First-principles data

We ran optPBE-vdW on the Pb(Zn) defect in cubic zinc dioxide (1 in 16) and found that its substitutional energy is 1.62 eV.
When S substituting for Se in MgCd3SeTe3 [Amm2] (1 in 4) is calculated with AM05 (remark: doubtful: it includes the strain energy of another functional's geometry), the substitutional energy is 0.06 eV.
We ran DFT (PBEsol) on Si substituting for Ti (site 1 of 2) in gamma-Ti3O5 [C2/c] (1 in 12) and found that its substitutional energy is 1.95 eV.
When the Sc(Hf) defect in cubic HfRh₃B [Pm3̄m] (1 in 7) is calculated with HSE06 hybrid DFT (remark: doubtful: it includes the strain energy of another functional's geometry), the substitutional energy is -0.19 eV.
We ran r2SCAN+D3(BJ)-ATM+SOC on the Bi(Sn) defect in kesterite AgCuZnSnSe₄ (1 in 4) and found that its substitutional energy is 1.16 eV.
When the Al(Zn) defect (site 3 of 3) in monoclinic Hg₂Zn₃S₅ [Cm] (1 in 9) is calculated with HSE06 hybrid DFT (remark: doubtful: it includes the strain energy of another functional's geometry), the substitutional energy is 0.37 eV.
When Ti substituting for Mg (site 2 of 2) in β-MgMoO4 [C2/m] (1 in 4) is calculated with optB88-vdW (remark: doubtful: it includes the strain energy of another functional's geometry), the substitutional energy is 0.44 eV.
When the Ni(Ru) defect in tetragonal Ca₂RuIr₃Si₄ [P4̄m2] (1 in 4) is calculated with HSE06 hybrid DFT, the substitutional energy is 0.62 eV.
We ran HSE06 hybrid DFT on Hg substituting for Sc in SrSc2O4 [Fd-3m] (1 in 8) and found that its substitutional energy is 10.05 eV.
When the Se(I) defect in rhombohedral KICl₂ (potassium iododichloride) [R3̄m] (1 in 7) is calculated with HSE06 hybrid DFT (remark: doubtful: it includes the strain energy of another functional's geometry), the substitutional energy is 1.66 eV.
We ran DFT-LDA on the Ir(Cu) defect in chalcopyrite copper aluminium ditelluride (1 in 8) (remark: doubtful: it includes the strain energy of another functional's geometry) and found that its substitutional energy is 2.50 eV.
When the Ta(Nb) defect in triclinic NbReS₄ [P1̄] (1 in 6) is calculated with r2SCAN+D3(BJ) (remark: doubtful: the cells may differ in a second way, such as a distortion that only some of them made, so their differences needn't come from the stated change), the substitutional energy is -0.13 eV.
When the Sn(Pb) defect in cubic SrYPb₆ [Fm3̄m] (1 in 24) is calculated with DFT (PBEsol), the substitutional energy is -0.13 eV.
When the Ag(Zn) defect in monoclinic Be₂ZnTe₃ [Cc] (1 in 6) is calculated with MS1 (remark: doubtful: it includes the strain energy of another functional's geometry), the substitutional energy is 1.37 eV.
When the Pb(Sn) defect (site 2 of 3) in hexagonal LuMn₆Sn₆ [P6/mmm] (1 in 18) is calculated with PET-OMat-S (machine-learned potential), the substitutional energy is 0.82 eV.
When the Lu(Ti) defect in Cu3Au-type TiPt₃ (1 in 8) is calculated with HSE06 hybrid DFT, the substitutional energy is -1.09 eV.
We ran HSE06 hybrid DFT on the Sb(Bi) defect in tetragonal Pd₆ZnBi [P4/mmm] (1 in 4) and found that its substitutional energy is -0.53 eV.
We ran r2SCAN+rVV10 on Br substituting for I (site 2 of 2) in GaI2 [C2] (1 in 16) and found that its substitutional energy is -0.39 eV.
When the Te(As) defect (site 6 of 6) in trigonal GaAl₃B₂As₆ [P3m1] (1 in 18) is calculated with DFT (PBEsol) (remark: doubtful), the substitutional energy is 1.40 eV.
When the La(Ba) defect in tetragonal BaCrS₂ [P4/nmm] (1 in 8) is calculated with DFT (PBEsol) (remark: doubtful: it includes the strain energy of another functional's geometry), the substitutional energy is 0.42 eV.
When the P(S) defect (site 3 of 4) in tetragonal Pb₇SnS₈ [P4/mmm] (1 in 16) is calculated with HSE06 hybrid DFT (remark: doubtful), the substitutional energy is 1.99 eV.
We ran r2SCAN meta-GGA on the Cu(Li) defect in monoclinic LiInW₂O₈ (lithium indium double tungstate) [C2/c] (1 in 4) and found that its substitutional energy is 3.45 eV.
We ran PET-OMat-S (machine-learned potential) on the Pt(Si) defect in hexagonal pentaniobium trisilicide (1 in 12) and found that its substitutional energy is 0.52 eV.
We ran r2SCAN meta-GGA on the Cu(Ni) defect in tetragonal Pt₂NiZn [P4/mmm] (1 in 8) (remark: doubtful: the cells may be in different spin or electronic states, so their differences needn't come from the stated change) and found that its substitutional energy is -0.99 eV.
When Bi substituting for Ge in BaSrGeSe4 [P21/m] (1 in 4) is calculated with DFT-LDA (remark: doubtful: it includes the strain energy of another functional's geometry), the substitutional energy is 1.80 eV.
When the Br(Se) defect in hexagonal SbSeCl [P6₃mc] (1 in 18) is calculated with r2SCAN+D4 (remark: doubtful), the substitutional energy is 0.10 eV.
We ran DFT-LDA on the Sn(Pb) defect in cubic K₂Pb₂O₃ [I2₁3] (1 in 8) (remark: doubtful: it includes the strain energy of another functional's geometry) and found that its substitutional energy is -0.75 eV.
When the P(Si) defect (site 7 of 10) in triclinic Sn₂Si₅ [P1] (1 in 20) is calculated with SCAN (remark: doubtful: it includes the strain energy of another functional's geometry), the substitutional energy is 0.43 eV.
When Cu substituting for Rh in Ca2RhPdSn4 [Amm2] (1 in 4) is calculated with MACE-MPA-0 (machine-learned potential), the substitutional energy is 1.24 eV.
When the Al(Hg) defect (site 2 of 2) in orthorhombic CuHgSeBr [Pmma] (1 in 8) is calculated with DFT (PBEsol), the substitutional energy is -0.10 eV.
When the Bi(Sb) defect in hexagonal Pd₂InSb [P6̄m2] (1 in 8) is calculated with PET-MAD-S 1.6 (machine-learned potential), the substitutional energy is 0.43 eV.
When Ni substituting for Ir (site 2 of 2) in SrIr2P2 [P32] (1 in 18) is calculated with DFT (PBEsol), the substitutional energy is 0.52 eV.